Calculated properties

amorphous multicomponent oxide with In, Ga and Zn cations in a mole ratio of 3:2:1, O atom (bonded to 3 In and 1 Zn; 2.90 Å from the defect) at an O vacancy holding one H (charge -1; as H on metal; the missing O was bonded to 2 In and 1 Ga; nearest metals Ga at 1.9 Å, In at 2.3 Å, In at 2.3 Å, In at 3.3 Å and In at 3.5 Å) | r²SCAN (remark: not checked against measurements; a learned potential made the glass; it may ionize in a larger cell; metals trap two of the electrons, and in HSE06 such forms are almost never as stable as charge +1; without the cell's charged background, about 0.2 eV higher per unit of positive charge; with the core hole its sign may differ) | initial-state O 1s binding-energy shift (relative to its element's mean in the defect-free film) -0.33 eV | initial-state O 1s binding-energy shift (relative to the same atom without the defect) 0.10 eV